First-principles data

[optB88-vdW//rev-vdW-DF2] Mo(CH2CHCH2)4* on CH2CHCH2-precovered Mo(110), 2.9 CH2CHCH2 nm⁻², 1.75 nm² cell (remark: the same calculation in rev-vdW-DF2 missed its lab check on clean surfaces; the layer rearranges into a higher form than its reference, and a lower one may exist; the search may have missed a lower arrangement of the layer; it binds differently on the clean surface): change in adsorption energy relative to the clean surface (positive = weaker binding) = 1.03 eV
[r2SCAN+rVV10//rev-vdW-DF2] HCOOH on ruthenium(10-15) with a Me-amd precoverage of 2.4 per nm², 1.69 nm² cell, Me-amd: N,N'-dimethylacetamidinate (remark: the same calculation in rev-vdW-DF2 missed its lab check on clean surfaces; an adsorbed state may be short-lived; the clean surface's cell may differ in width): change in adsorption energy relative to the clean surface (positive = weaker binding) = 0.68 eV